triclinic Br8 I1 Rb2 (P-1)
functional: DFT-HSE06
calculated direct gap Eg^dir: 0.76 eV
calculated band gap including spin-orbit coupling: 0.67 eV

RhSi2 (Cmce)
functional: DFT-r2SCAN
V/N: 14.4 Å^3/atom

Y2ZrSb3 (I4/mmm)
functional: r²SCAN+rVV10
interband ε2 at 0.5 eV: 14
interband ε2 at 0.75 eV: 9.8
interband ε2 at 1 eV: 11
interband ε2 at 1.25 eV: 9.6
interband ε2 at 1.5 eV: 9.3
interband ε2 at 2 eV: 12

monoclinic Br4 Rb1 S1 Ta1 (C2)
functional: r²SCAN+rVV10
electron mass 7° off the c-axis: 0.65 m_0
effective mass of conduction electrons along a direction inclined 7° to the reciprocal lattice vector a*: 2.8 m_0
b-axis electron effective mass: 5.4 m_0

monoclinic Br5 Hg1 Mn1 Rb1 (C2/c)
functional: r²SCAN+U+rVV10
Mn quadrupolar coupling constant CQ (absolute value): 9.98 MHz
maximum manganese nuclear quadrupole resonance (NQR) frequency: 2.70 MHz

triclinic Fe1 O24 P6 Ti5 (P1)
functional: r²SCAN+U
E_f: -2.73 eV per atom

rhombohedral Ca3 Ni1 Pt8 (R-3m)
functional: DFT-r2SCAN
mean ε2 over 800–2500 nm (interband only, no Drude term): 49

orthorhombic Au1 In1 Te2 (Pbcn)
functional: r²SCAN with spin–orbit coupling
spin splitting of the valence band: 0.00 meV
valence-band spin-splitting coefficient α: 0.00 eV Å
spin-orbit-induced spin splitting in the conduction band: 0.00 meV
conduction-band spin-splitting coefficient α: 0.00 eV Å

orthorhombic F6 Hf1 Pb1 (Cmme)
functional: DFT-r2SCAN
distance between the nearest hafnium and fluorine atoms: 2.03 Å
distance between the nearest lead and fluorine atoms: 2.45 Å

MnRh2Te4 (Fd-3m)
functional: r²SCAN+rVV10
average Bader charge of Mn: 0.86 e
average Bader charge of Rh: -0.10 e
average Bader charge of Te: -0.17 e

cubic Ca1 Rh4 Sc1 (F-43m)
functional: DFT-r2SCAN
electronic density of states at the Fermi level N(EF): 0.64 per eV per atom

ZnTlSb (Pnma)
functional: r²SCAN+rVV10
distance between the nearest zinc and antimony atoms: 2.71 Å
distance between the nearest zinc and thallium atoms: 3.23 Å